DFT results

HSE06 run on a C dangling bond (backed by three Si) with B in place of the C near the interface of SiO2 on the polar faces of 4H-SiC, 1.0 Å into the 4H-SiC from interface 2, the C face, (000-1), of 4H-SiC against SiO2 (remark: one site in one model; one charge is only metastable; this method missed its lab check) finished: transition level above valence band of 4H-SiC (-1/-2) = 3.73 eV